Computed values

[vdW-DF3-opt1] rhombohedral Na₃VS₃Se (space group R3m, rhombohedral) (remark: doubtful): hole effective mass mh* harmonically averaged over directions = 4.558 m0